Computed values

Crystal, Space group, System, Functional, Remark, Result
hexagonal TiNbGe, No. 189, "(10-10) surface, film thickness 5.9 Å", DFT-PBEsol, -, N(E) within ~0.2 eV of EF 1.244 states/eV per atom
Cu3Au-type TiPt3, -, "Pd-for-Ti substitution (Pd_Ti), substituted fraction x = 1/8", LDA (VWN), doubtful, N(E) within ~0.4 eV of EF 0.602 states/eV per atom
monoclinic ZrV2SnSe8, No. 5, "freestanding sheet, 2-layer", DFT (r2SCAN), "doubtful: the cells may differ in a second way, such as a distortion that only some of them made, so their differences needn't come from the stated change", computed bandgap energy 0.19 eV
TiZr2TaSe8, C2/m, -, HSE06+D3(BJ), -, N(E) within ~0.4 eV of EF 0.277 states/eV per atom